| crystal | symmetry | case | method | remark | result |
|---|---|---|---|---|---|
| OH-terminated α-cristobalite SiO2(101) with 4.9 single Si-OH groups per nm² | - | band of the O-H stretch of weakly hydrogen-bonded OH bonded to Si (3 modes per cell) at the reacting site before the step O-H* + Si(nPr)(OMe)3 → O-Si(nPr)(OMe)2* + MeOH, 1.6 nm² supercell | r²SCAN+rVV10 | such values missed their lab check in r2SCAN+rVV10 | harmonic freq. (intensity-weighted avg.) 3696 1/cm; harmonic vibrational frequency upon H-to-D isotopic substitution 2692 1/cm |
| otherwise adsorbate-free Si(001)(2×1) | - | band of the bend of SiH bonded to Ge and two Si (mixed with the motion of the slab's own bonds; the lower in wavenumber of 2 such; one mode per cell) at the reacting site after the step SiH2* → SiH* + H* (bridging neighbouring atoms of two dimers in one row (Si and Ge)), 2.4 nm² supercell | DFT-PBEsol | the product may have lower forms | harmonic frequency ω 437 1/cm |
| hexagonal GaN | - | Li substituting for Ga neighboring Si substituting for Ga (Li_Ga–Si_Ga), charge -1, Cs symmetry, local vibrational mode: the 5th highest of 5 found about its light atoms, in a phonon gap | DFT (r2SCAN) | its lab check passed, but had no case like this; further local modes may be missing | harmonic frequency ω 400 1/cm; harmonic wavenumber for ²⁸Si → ³⁰Si isotopic substitution at the Si atom of the defect 394 1/cm |
| β-Si3N4 | P63/m | B on Si's site next to C on N's site, charge +2, C1 symmetry, local vibrational mode: the highest of 3, mainly a stretch of N-C | PBEsol at r²SCAN's lattice | - | harmonic frequency ω 1275 1/cm |